Calculated properties

LAK + Boltzmann transport with a constant mean free path run on Ba₇Al₁₃ in P3̄m1, trigonal, structure optimized with r2SCAN (remark: the same calculation in r2SCAN missed its lab check; so anisotropic that a polycrystal's value can lie far from the mean) finished: effective carrier density derived from the magnitude of the averaged Hall coefficient at 295 K = 1.62 ×10²² cm⁻³, Hall mobility at 295 K normalized to a 1 nm mean free path = 1.12 cm²/Vs
PBEsol + Boltzmann transport with a constant mean free path run on SrRh₆As₄ in P6̄m2, hexagonal, structure optimized with r2SCAN (remark: the same calculation in r2SCAN missed its lab check) finished: effective carrier density derived from the magnitude of the averaged Hall coefficient at 295 K = 6.04 ×10²² cm⁻³, Hall mobility at 295 K normalized to a 1 nm mean free path = 0.545 cm²/Vs
LAK + Boltzmann transport with a constant mean free path run on Rh3Te8 in R-3, r2SCAN structure (remark: the same calculation in r2SCAN missed its lab check; without dispersion, so weakly bound layers or chains may lie too far apart; so anisotropic that a polycrystal's value can lie far from the mean) finished: effective carrier density derived from the magnitude of the averaged Hall coefficient at 295 K = 0.365 ×10²² cm⁻³, Hall mobility at 295 K normalized to a 1 nm mean free path = 4.36 cm²/Vs
r²SCAN + Boltzmann transport with a constant mean free path run on CaAg₂ in Imma, orthorhombic, relaxed using the r2SCAN functional, a the shortest axis and c the longest (remark: this method missed its lab check) finished: effective carrier density derived from the magnitude of the averaged Hall coefficient at 295 K = 1.51 ×10²² cm⁻³, Hall mobility at 295 K normalized to a 1 nm mean free path = 2.72 cm²/Vs